Relaxed structures from a DFT study of interstitial O at the threading edge (a-type) dislocation in GaN (P63mc)

They can include metastable forms and reference structures, such as a clean host or a free molecule. Learned potentials proposed many of the starting structures, and made any amorphous part.

The defect in the dipole's cell (Ga340N340O, charge -2), relaxed in r2SCAN:
681
Lattice="27.1075 0 -0.0001 1.6682 27.6389 -0.0003 0 0 10.3674" pbc="T T T"
Ga 22.792 0.171 0
Ga 16.043 0.337 -0.001
Ga 26.208 0.348 0.004
Ga 2.506 0.531 0.002
Ga 12.645 0.541 0.001
Ga 5.903 0.694 0.002
Ga 9.262 0.702 0.001
Ga 0.714 3.082 0.001
Ga 4.13 3.281 0.001
Ga 7.592 3.465 0.001
Ga 14.959 8.578 -0.001
Ga 3.337 8.718 -0.001
Ga 12.226 14.511 -0.001
Ga 13.784 17.247 0.001
Ga 7.65 17.403 0
Ga 10.734 17.372 0.002
Ga 15.424 19.98 0.001
Ga 6.07 20.144 0
Ga 12.332 20.108 0.003
Ga 9.207 20.166 0.002
Ga 7.609 22.905 -0.001
Ga 10.839 22.894 0
Ga 22.772 25.006 0.004
Ga 19.294 25.204 -0.001
Ga 26.283 25.266 0.014
Ga 2.566 25.432 0
Ga 15.892 25.418 -0.001
Ga 5.924 25.581 -0.001
Ga 9.24 25.634 0
Ga 12.548 25.576 0
Ga 24.096 19.307 0.052
Ga 25.165 22.608 0.058
N 24.085 19.544 1.844
N 18.038 8.441 1.948
N 21.162 8.373 1.946
N 24.297 8.396 1.945
N 27.412 8.515 1.945
N 14.951 8.593 1.947
N 3.344 8.735 1.939
N 11.94 8.811 1.936
N 6.172 9.142 1.895
N 9.126 9.197 1.888
N 19.65 11.19 1.937
N 22.713 11.153 1.934
N 25.769 11.241 1.934
N 16.623 11.345 1.941
N 1.666 11.454 1.935
N 13.634 11.555 1.94
N 4.599 11.769 1.924
N 10.701 11.831 1.924
N 7.643 11.921 1.92
N 21.191 13.926 1.92
N 24.226 13.957 1.916
N 18.193 14.092 1.932
N 27.214 14.177 1.925
N 15.215 14.314 1.94
N 3.072 14.454 1.93
N 12.238 14.531 1.937
N 6.11 14.622 1.932
N 9.191 14.645 1.934
N 22.706 16.635 1.889
N 19.744 16.811 1.913
N 25.679 16.886 1.905
N 16.786 17.074 1.937
N 1.536 17.165 1.925
N 4.572 17.339 1.935
N 13.787 17.265 1.941
N 7.653 17.41 1.94
N 10.738 17.384 1.942
N 21.317 19.481 1.85
N 18.429 19.818 1.934
N 27.023 19.873 1.916
N 2.971 20.046 1.934
N 15.406 19.995 1.942
N 6.08 20.146 1.943
N 12.327 20.116 1.947
N 9.209 20.169 1.947
N 20.565 22.424 1.912
N 25.098 22.547 1.862
N 17.282 22.646 1.943
N 28.249 22.665 1.939
N 4.387 22.824 1.947
N 19.433 0.143 1.967
N 22.787 0.149 1.968
N 16.035 0.313 1.964
N 26.215 0.326 1.964
N 2.513 0.506 1.964
N 12.641 0.517 1.965
N 5.906 0.678 1.97
N 9.26 0.687 1.97
N 17.811 2.92 1.963
N 21.122 2.865 1.961
N 24.443 2.908 1.963
N 0.719 3.058 1.964
N 14.45 3.078 1.963
N 4.134 3.252 1.969
N 11.044 3.285 1.968
N 7.592 3.459 1.982
N 19.515 5.622 1.957
N 22.766 5.607 1.956
N 16.253 5.715 1.959
N 26.041 5.675 1.959
N 2.264 5.835 1.964
N 12.94 5.888 1.963
N 5.68 6.105 1.976
N 9.527 6.168 1.973
N 14.054 22.801 1.952
N 7.617 22.898 1.952
N 10.836 22.889 1.954
N 22.754 24.975 1.977
N 19.27 25.185 1.965
N 26.292 25.245 1.967
N 2.582 25.412 1.957
N 15.876 25.401 1.96
N 5.933 25.566 1.96
N 9.241 25.621 1.962
N 12.542 25.562 1.961
Ga 22.759 18.443 2.548
Ga 19.46 1.993 2.591
Ga 22.785 1.995 2.592
Ga 16.098 2.149 2.592
Ga 26.165 2.149 2.595
Ga 2.46 2.335 2.597
Ga 12.706 2.353 2.595
Ga 5.89 2.528 2.6
Ga 9.29 2.542 2.599
Ga 21.137 4.706 2.591
Ga 24.415 4.746 2.592
Ga 17.865 4.762 2.591
Ga 0.632 4.885 2.594
Ga 14.555 4.912 2.592
Ga 4.022 5.08 2.6
Ga 11.169 5.12 2.597
Ga 7.577 5.317 2.637
Ga 22.738 7.447 2.591
Ga 19.581 7.462 2.592
Ga 25.893 7.513 2.592
Ga 16.443 7.554 2.593
Ga 1.91 7.655 2.595
Ga 13.351 7.709 2.594
Ga 4.94 7.867 2.598
Ga 10.352 7.92 2.594
Ga 21.174 10.211 2.589
Ga 24.266 10.234 2.588
Ga 18.095 10.281 2.592
Ga 15.061 10.437 2.592
Ga 27.333 10.354 2.59
Ga 3.235 10.575 2.59
Ga 12.07 10.65 2.59
Ga 6.155 10.938 2.591
Ga 9.153 10.98 2.589
Ga 19.656 13.021 2.586
Ga 22.72 12.984 2.58
Ga 25.775 13.076 2.581
Ga 16.645 13.188 2.589
Ga 1.664 13.298 2.584
Ga 13.661 13.4 2.59
Ga 4.628 13.585 2.59
Ga 10.687 13.64 2.593
Ga 7.653 13.72 2.592
Ga 21.193 15.744 2.575
Ga 24.258 15.783 2.563
Ga 18.201 15.928 2.583
Ga 27.226 16.025 2.577
Ga 15.233 16.161 2.589
Ga 3.09 16.287 2.586
Ga 6.123 16.441 2.591
Ga 12.234 16.358 2.593
Ga 9.188 16.464 2.593
Ga 19.798 18.631 2.574
Ga 25.605 18.762 2.583
Ga 16.866 18.921 2.59
Ga 1.475 19.008 2.58
Ga 13.837 19.1 2.592
Ga 4.539 19.17 2.589
Ga 7.645 19.238 2.591
Ga 10.754 19.213 2.593
Ga 18.817 21.628 2.588
Ga 26.613 21.667 2.603
Ga 15.623 21.822 2.584
Ga 2.786 21.873 2.58
Ga 12.422 21.947 2.588
Ga 6.012 21.977 2.586
Ga 9.221 22.001 2.589
Ga 20.942 24.217 2.591
Ga 24.599 24.194 2.601
Ga 17.514 24.461 2.587
Ga 28.025 24.473 2.579
Ga 4.284 24.649 2.586
Ga 14.172 24.63 2.588
Ga 7.594 24.731 2.589
Ga 10.877 24.724 2.59
Ga 22.783 26.853 2.59
Ga 19.365 27.02 2.588
Ga 26.209 27.046 2.598
Ga 2.51 27.233 2.591
Ga 15.962 27.23 2.591
Ga 5.904 27.401 2.592
Ga 12.586 27.403 2.592
Ga 9.25 27.464 2.593
Ga 7.664 8.435 2.72
Ga 21.771 21.125 2.694
O 24.186 21.151 4.273
N 21.137 4.722 4.549
N 17.866 4.779 4.55
N 24.416 4.767 4.55
N 22.737 7.447 4.539
N 16.451 7.548 4.538
N 19.582 7.46 4.539
N 25.889 7.511 4.537
N 1.897 7.646 4.534
N 13.372 7.695 4.533
N 4.913 7.843 4.526
N 10.391 7.892 4.521
N 7.672 8.144 4.515
N 21.172 10.197 4.531
N 24.27 10.219 4.529
N 18.088 10.264 4.533
N 27.344 10.333 4.529
N 15.053 10.414 4.534
N 3.251 10.551 4.528
N 12.063 10.628 4.529
N 6.175 10.891 4.509
N 9.142 10.939 4.505
N 19.644 12.998 4.523
N 22.721 12.959 4.517
N 25.794 13.045 4.518
N 16.625 13.157 4.529
N 1.692 13.265 4.524
N 13.644 13.373 4.532
N 4.652 13.555 4.521
N 10.674 13.614 4.524
N 7.659 13.695 4.519
N 21.184 15.715 4.501
N 24.272 15.739 4.492
N 18.173 15.887 4.519
N 27.262 15.974 4.513
N 15.214 16.132 4.532
N 3.117 16.257 4.523
N 12.22 16.336 4.533
N 6.136 16.421 4.528
N 9.186 16.446 4.53
N 22.747 18.404 4.456
N 19.75 18.572 4.495
N 25.682 18.651 4.499
N 16.846 18.892 4.532
N 1.515 18.976 4.517
N 13.824 19.082 4.537
N 4.56 19.155 4.532
N 7.652 19.228 4.536
N 10.751 19.201 4.538
N 21.577 21.154 4.494
N 18.725 21.641 4.543
N 26.815 21.695 4.533
N 15.586 21.822 4.543
N 2.846 21.877 4.536
N 12.411 21.948 4.545
N 6.032 21.981 4.542
N 9.224 22.004 4.545
N 28.049 24.534 4.547
N 4.297 24.68 4.55
N 19.457 2.024 4.556
N 22.79 2.026 4.556
N 16.094 2.184 4.555
N 26.167 2.184 4.555
N 2.465 2.375 4.559
N 12.704 2.387 4.559
N 5.895 2.556 4.569
N 9.289 2.565 4.569
N 0.629 4.91 4.552
N 14.56 4.933 4.551
N 4.022 5.11 4.562
N 11.174 5.145 4.56
N 7.588 5.329 4.594
N 20.924 24.272 4.562
N 24.593 24.291 4.553
N 17.502 24.497 4.554
N 10.877 24.74 4.552
N 14.166 24.652 4.553
N 7.6 24.751 4.551
N 22.778 26.897 4.563
N 19.356 27.068 4.555
N 26.209 27.086 4.56
N 2.521 27.283 4.554
N 15.956 27.269 4.555
N 5.912 27.435 4.557
N 12.583 27.43 4.558
N 9.253 27.488 4.559
Ga 22.729 16.654 5.141
Ga 27.008 19.868 5.145
Ga 19.439 0.161 5.18
Ga 22.794 0.163 5.181
Ga 16.039 0.342 5.183
Ga 26.204 0.341 5.185
Ga 2.508 0.535 5.185
Ga 12.642 0.546 5.184
Ga 5.904 0.696 5.185
Ga 9.261 0.704 5.185
Ga 17.814 2.938 5.181
Ga 21.126 2.878 5.181
Ga 24.445 2.926 5.182
Ga 0.713 3.081 5.184
Ga 14.453 3.103 5.182
Ga 4.131 3.282 5.184
Ga 11.046 3.316 5.182
Ga 7.592 3.467 5.185
Ga 19.519 5.628 5.18
Ga 22.766 5.615 5.18
Ga 16.26 5.722 5.178
Ga 26.036 5.687 5.179
Ga 2.254 5.847 5.177
Ga 12.948 5.897 5.173
Ga 5.679 6.128 5.174
Ga 9.52 6.199 5.169
Ga 18.042 8.434 5.182
Ga 21.164 8.371 5.181
Ga 24.297 8.394 5.18
Ga 27.408 8.507 5.182
Ga 14.959 8.577 5.183
Ga 3.337 8.717 5.183
Ga 11.952 8.789 5.181
Ga 6.207 9.088 5.165
Ga 9.102 9.143 5.16
Ga 22.716 11.148 5.177
Ga 19.649 11.181 5.18
Ga 25.776 11.232 5.177
Ga 16.617 11.327 5.182
Ga 1.676 11.438 5.178
Ga 13.628 11.534 5.181
Ga 4.619 11.744 5.176
Ga 10.685 11.805 5.178
Ga 7.645 11.899 5.177
Ga 21.195 13.923 5.172
Ga 24.237 13.953 5.168
Ga 18.184 14.071 5.177
Ga 27.229 14.163 5.171
Ga 15.205 14.292 5.18
Ga 3.087 14.437 5.176
Ga 12.225 14.511 5.183
Ga 6.116 14.609 5.18
Ga 9.185 14.631 5.182
Ga 19.739 16.786 5.168
Ga 25.686 16.873 5.16
Ga 16.784 17.052 5.176
Ga 1.538 17.153 5.168
Ga 13.781 17.246 5.184
Ga 4.572 17.329 5.179
Ga 7.65 17.402 5.183
Ga 10.733 17.372 5.185
Ga 21.326 19.452 5.154
Ga 24.105 19.592 5.166
Ga 18.449 19.8 5.166
Ga 2.961 20.043 5.176
Ga 15.412 19.982 5.183
Ga 6.075 20.145 5.183
Ga 12.327 20.108 5.186
Ga 9.207 20.166 5.185
Ga 20.492 22.434 5.186
Ga 25.023 22.426 5.204
Ga 17.25 22.657 5.182
Ga 28.278 22.693 5.181
Ga 4.391 22.836 5.181
Ga 14.046 22.808 5.183
Ga 7.616 22.907 5.183
Ga 10.834 22.896 5.184
Ga 22.785 24.993 5.182
Ga 19.279 25.219 5.181
Ga 26.264 25.224 5.184
Ga 2.57 25.44 5.18
Ga 15.881 25.429 5.183
Ga 5.927 25.586 5.182
Ga 9.24 25.637 5.184
Ga 12.543 25.58 5.184
N 16.036 0.312 7.148
N 26.215 0.327 7.148
N 2.514 0.507 7.148
N 12.641 0.517 7.149
N 17.811 2.92 7.146
N 21.122 2.865 7.145
N 24.443 2.908 7.147
N 0.719 3.058 7.147
N 14.45 3.078 7.147
N 19.515 5.621 7.14
N 22.766 5.607 7.14
N 16.253 5.715 7.143
N 26.041 5.675 7.142
N 2.264 5.835 7.147
N 12.94 5.888 7.147
N 18.037 8.44 7.131
N 21.162 8.372 7.13
N 24.298 8.395 7.129
N 27.412 8.514 7.129
N 14.951 8.592 7.131
N 3.344 8.736 7.123
N 11.94 8.811 7.12
N 6.172 9.143 7.079
N 9.126 9.197 7.072
N 19.649 11.187 7.12
N 22.713 11.151 7.117
N 25.769 11.239 7.117
N 16.622 11.343 7.125
N 1.665 11.456 7.119
N 13.633 11.555 7.123
N 4.598 11.77 7.108
N 10.7 11.831 7.108
N 7.643 11.921 7.104
N 21.189 13.92 7.103
N 24.226 13.952 7.1
N 18.191 14.087 7.117
N 27.211 14.182 7.111
N 15.214 14.313 7.123
N 3.071 14.455 7.114
N 12.238 14.531 7.12
N 6.109 14.622 7.116
N 9.19 14.645 7.118
N 22.705 16.612 7.058
N 19.736 16.801 7.101
N 25.665 16.894 7.095
N 16.783 17.072 7.12
N 1.533 17.168 7.109
N 4.57 17.339 7.119
N 13.786 17.265 7.125
N 7.652 17.41 7.124
N 10.737 17.384 7.126
N 21.293 19.446 7.064
N 24.026 19.615 7.073
N 18.421 19.814 7.11
N 27.019 19.876 7.086
N 2.967 20.046 7.119
N 15.402 19.996 7.126
N 6.078 20.146 7.128
N 12.325 20.116 7.13
N 9.208 20.169 7.131
N 20.572 22.409 7.143
N 25.032 22.507 7.089
N 17.284 22.643 7.14
N 28.263 22.678 7.134
N 4.39 22.825 7.135
N 14.055 22.8 7.139
N 7.618 22.898 7.138
N 10.837 22.889 7.139
N 19.273 25.182 7.148
N 26.297 25.243 7.144
N 2.585 25.416 7.141
N 15.878 25.4 7.145
N 5.934 25.567 7.144
N 9.241 25.622 7.146
N 12.543 25.562 7.146
N 19.433 0.143 7.151
N 22.787 0.148 7.151
N 5.907 0.678 7.154
N 9.26 0.687 7.154
N 4.134 3.252 7.153
N 11.045 3.285 7.152
N 7.592 3.459 7.166
N 5.68 6.105 7.16
N 9.527 6.168 7.157
N 22.758 24.978 7.156
Ga 24.255 15.776 7.744
Ga 22.759 18.408 7.686
Ga 25.574 18.78 7.697
Ga 26.621 21.691 7.699
Ga 24.616 24.196 7.737
Ga 19.46 1.993 7.773
Ga 22.785 1.995 7.774
Ga 16.099 2.148 7.776
Ga 26.165 2.15 7.777
Ga 2.46 2.336 7.781
Ga 12.707 2.353 7.779
Ga 5.89 2.528 7.784
Ga 9.29 2.542 7.783
Ga 21.137 4.706 7.775
Ga 24.415 4.746 7.775
Ga 17.865 4.762 7.774
Ga 0.632 4.885 7.777
Ga 14.555 4.912 7.775
Ga 4.022 5.08 7.784
Ga 11.169 5.12 7.78
Ga 7.577 5.318 7.821
Ga 22.738 7.447 7.775
Ga 19.58 7.462 7.776
Ga 25.894 7.513 7.776
Ga 16.443 7.553 7.777
Ga 1.91 7.655 7.779
Ga 13.351 7.708 7.778
Ga 4.94 7.867 7.781
Ga 10.352 7.92 7.778
Ga 21.174 10.209 7.772
Ga 24.266 10.233 7.771
Ga 18.094 10.28 7.775
Ga 15.06 10.436 7.776
Ga 27.334 10.354 7.773
Ga 3.234 10.576 7.773
Ga 12.069 10.65 7.773
Ga 6.154 10.938 7.775
Ga 9.152 10.98 7.773
Ga 19.654 13.018 7.769
Ga 22.719 12.982 7.762
Ga 25.776 13.074 7.763
Ga 16.642 13.185 7.773
Ga 1.662 13.301 7.766
Ga 13.66 13.399 7.773
Ga 4.628 13.586 7.773
Ga 10.687 13.64 7.776
Ga 7.653 13.72 7.775
Ga 21.189 15.737 7.751
Ga 18.195 15.922 7.768
Ga 27.219 16.033 7.752
Ga 15.231 16.161 7.772
Ga 3.087 16.289 7.767
Ga 6.121 16.442 7.774
Ga 12.233 16.358 7.777
Ga 9.187 16.464 7.777
Ga 19.776 18.619 7.764
Ga 16.862 18.92 7.769
Ga 1.463 19.012 7.755
Ga 13.834 19.1 7.775
Ga 4.536 19.17 7.77
Ga 7.643 19.238 7.775
Ga 10.753 19.213 7.776
Ga 21.892 21.1 7.782
Ga 18.829 21.615 7.767
Ga 15.625 21.82 7.772
Ga 2.79 21.872 7.762
Ga 12.422 21.947 7.774
Ga 6.013 21.976 7.771
Ga 9.221 22.001 7.774
Ga 20.955 24.218 7.771
Ga 17.518 24.46 7.771
Ga 28.027 24.483 7.758
Ga 14.173 24.63 7.773
Ga 4.284 24.65 7.769
Ga 7.594 24.732 7.773
Ga 10.877 24.724 7.774
Ga 22.783 26.852 7.769
Ga 19.367 27.017 7.773
Ga 26.21 27.045 7.769
Ga 2.511 27.236 7.774
Ga 15.963 27.229 7.775
Ga 5.904 27.402 7.776
Ga 12.587 27.402 7.776
Ga 9.25 27.464 7.777
Ga 7.663 8.435 7.904
N 22.716 18.352 9.607
N 25.673 18.676 9.636
N 19.457 2.023 9.74
N 22.79 2.03 9.739
N 16.096 2.179 9.739
N 26.167 2.187 9.738
N 2.464 2.372 9.743
N 12.705 2.384 9.743
N 21.137 4.723 9.733
N 17.866 4.779 9.734
N 24.416 4.768 9.733
N 0.63 4.91 9.735
N 14.56 4.932 9.735
N 4.021 5.109 9.746
N 11.174 5.144 9.744
N 22.737 7.448 9.722
N 16.451 7.548 9.722
N 19.582 7.461 9.723
N 25.889 7.512 9.721
N 1.897 7.647 9.717
N 13.373 7.695 9.717
N 4.913 7.843 9.71
N 10.392 7.892 9.705
N 7.672 8.144 9.698
N 21.171 10.197 9.715
N 24.271 10.219 9.713
N 18.087 10.264 9.717
N 27.345 10.334 9.713
N 15.054 10.415 9.718
N 3.251 10.552 9.712
N 12.063 10.628 9.713
N 6.175 10.892 9.693
N 9.142 10.939 9.689
N 19.641 12.996 9.706
N 22.72 12.959 9.7
N 25.795 13.046 9.701
N 16.628 13.162 9.714
N 1.691 13.269 9.707
N 13.645 13.374 9.716
N 4.652 13.556 9.705
N 10.674 13.615 9.708
N 7.659 13.696 9.703
N 21.174 15.706 9.681
N 24.269 15.738 9.678
N 18.184 15.902 9.705
N 27.262 15.983 9.692
N 15.218 16.134 9.716
N 3.114 16.26 9.706
N 12.222 16.337 9.716
N 6.135 16.423 9.711
N 9.186 16.447 9.714
N 19.792 18.61 9.687
N 16.864 18.895 9.715
N 1.492 18.984 9.702
N 13.833 19.083 9.722
N 4.551 19.156 9.715
N 7.649 19.229 9.72
N 10.753 19.202 9.722
N 21.985 21.207 9.66
N 18.843 21.621 9.726
N 26.675 21.662 9.675
N 15.628 21.819 9.731
N 2.798 21.871 9.722
N 12.424 21.947 9.731
N 6.016 21.98 9.727
N 9.224 22.004 9.73
N 20.953 24.267 9.741
N 24.583 24.303 9.711
N 17.521 24.485 9.737
N 28.031 24.518 9.731
N 14.174 24.648 9.737
N 4.29 24.674 9.733
N 7.598 24.748 9.735
N 10.879 24.739 9.736
N 22.782 26.899 9.746
N 19.363 27.057 9.74
N 26.208 27.097 9.737
N 2.516 27.275 9.738
N 15.961 27.262 9.74
N 5.91 27.431 9.741
N 12.585 27.427 9.742
N 9.253 27.486 9.743
N 5.894 2.554 9.753
N 9.29 2.564 9.752
N 7.588 5.328 9.778
Ga 6.207 9.088 10.349
Ga 9.102 9.143 10.344
Ga 22.711 16.613 10.343
Ga 25.693 16.856 10.344
Ga 21.376 19.509 10.304
Ga 20.651 22.396 10.323
Ga 19.439 0.163 10.364
Ga 17.814 2.937 10.365
Ga 21.125 2.88 10.365
Ga 24.445 2.929 10.366
Ga 14.454 3.101 10.365
Ga 11.047 3.314 10.366
Ga 19.519 5.628 10.364
Ga 22.766 5.616 10.364
Ga 16.26 5.722 10.362
Ga 26.036 5.688 10.363
Ga 2.254 5.847 10.361
Ga 12.949 5.896 10.357
Ga 5.679 6.127 10.357
Ga 9.521 6.198 10.353
Ga 18.041 8.434 10.366
Ga 21.164 8.371 10.364
Ga 24.297 8.394 10.364
Ga 27.408 8.507 10.366
Ga 11.952 8.789 10.365
Ga 22.716 11.147 10.361
Ga 19.647 11.18 10.364
Ga 25.777 11.232 10.362
Ga 16.618 11.33 10.365
Ga 1.676 11.44 10.361
Ga 13.628 11.534 10.365
Ga 4.619 11.745 10.36
Ga 10.685 11.805 10.362
Ga 7.645 11.899 10.36
Ga 21.19 13.915 10.357
Ga 24.238 13.946 10.353
Ga 18.188 14.08 10.361
Ga 27.229 14.163 10.355
Ga 15.206 14.294 10.364
Ga 3.087 14.438 10.36
Ga 6.116 14.609 10.364
Ga 9.185 14.632 10.366
Ga 19.751 16.806 10.352
Ga 16.787 17.054 10.362
Ga 1.541 17.155 10.355
Ga 4.573 17.33 10.364
Ga 18.463 19.796 10.364
Ga 26.996 19.854 10.358
Ga 2.953 20.038 10.363
Ga 17.319 22.641 10.357
Ga 28.228 22.677 10.366
Ga 4.368 22.831 10.365
Ga 14.069 22.804 10.366
